## MgTiCdGa (space group Pmmm), on the lattice of MgTiZnGa
PET-OMat-S (machine-learned potential) results
incompressibility: 122 GPa

## Cd3HgSe4 (space group Pmm2)
SevenNet-l3i5 (machine-learned potential) results
incompressibility: 44 GPa